Calculated properties

| compound | system | method | remark | intrinsic coercive field from the path's steepest slope (forward) [MV/cm] | intrinsic coercive field from the path's steepest slope (backward) [MV/cm] |
|---|---|---|---|---|---|
| Y,Ta-codoped polar orthorhombic HfO2 (Pca2₁) with 6.25% Y and 6.25% Ta on the cation sites | (001) film at -2% biaxial strain, one quasi-random Hf28Y2Ta2O64 cell, uniform polarization reversal with the polar and spacer layers swapping roles | r2SCAN+rVV10 | this method missed its lab check; real films switch at far lower fields | 17.7 | 18.8 |
| polar orthorhombic (Pca21) Hf0.25Zr0.75O2 with Ti on 3.12% of the cation sites | stress-free, one quasi-random Zr24Hf7TiO64 cell, uniform polarization reversal through the tetragonal structure | GGA-PBEsol | the same calculation in r2SCAN+rVV10 missed its lab check; real films switch at far lower fields | 11.6 | 11.2 |